Simulation summary

Formula & System & Method & Remark & Standard deviation of the formation energy over sites, charge state -1 [eV] \\
\hline
O-vacancy-bound H (one per vacancy) in a-In2O3 with 150 atoms per cell & E_F = E_C, with ½O2 and ½H2 as reference states & DD-PBE0 & a learned potential made the glass; not checked against measurements; some of its traps are shallow in r2SCAN, and may ionise in a larger cell & 0.89 \\